Computed values

HSE06 predicts that the (001) surface of Ti3Nb2C4 in C2/m (6.5 Å film) has a calculated bandgap of 0.00 eV.
HSE06 predicts that the (10-10) surface of Co5Ni in P-62m (3.7 Å film) has a calculated bandgap of 0.00 eV.
r2SCAN predicts that the (11-20) surface of Sc4Cu2ZnAl in R-3m (7.0 Å film) has a mean distance to the closest neighbouring atom of 2.751 angstrom, an extent of the slab's atomic coordinates along the surface normal of 5.228 angstrom and a separation of the closest pair of atoms of 2.614 angstrom.
HSE06 predicts that the (10-10) surface of TaMo7 in R-3m (3.9 Å film) (remark: doubtful: it includes the strain energy of another functional's geometry) has a surface formation energy of 3.27 J/m^2.
HSE06 predicts that a neutral Ga vacancy in MnGa2SbO8 in Cmmm (24-atom cell, from the pure elements) (remark: doubtful: it includes the strain energy of another functional's geometry) has a ΔEf of 11.29 eV.
LDA gives a neutral H interstitial in Tl2Au4S3 in Pmmn (36-atom cell) a calculated widest gap in the density of states around EF of 1.095 eV and a calculated HOMO-LUMO energy gap ΔEHL of 0.000 eV. When undoped Tl2Au4S3 (phase not stated) is measured, the band gap is 1.63 eV (direct).
PET-OMat-S (machine-learned potential) predicts that KMnCl3 in P4/mbm (remark: not the ground state) has a B0 of 32 GPa.
PBEsol gives Ti6ZnBi in Pm-3 a DOS near EF (about ±0.4 eV) of 1.374 states/eV per atom.